First-principles data

Cr3Al9Si (P63/mmc) | r²SCAN | magnetisation 0.067 T | spin polarisation at Fermi level -15 %
RaCoIO6 (P312) | r²SCAN | calculated least direct gap 2.06 eV | calculated band gap with spin-orbit coupling 2.02 eV
Ba4GeSb (C2/c) | r²SCAN | nearest neighbours (Ba–Ge) 3.37 Å | nearest neighbours (Ba–Sb) 3.61 Å
SrPdIn2Si (I4mm) | r²SCAN | electrons per atom (filled shells, Pd 4d) 9.4 | band centre from the Fermi level (filled shells, Pd 4d) -3.28 eV | electrons per atom (filled shells, In 5s) 1.2 | band centre from the Fermi level (filled shells, In 5s) -5.67 eV | electrons per atom (filled shells, In 5p) 2.1 | band centre from the Fermi level (filled shells, In 5p) -3.33 eV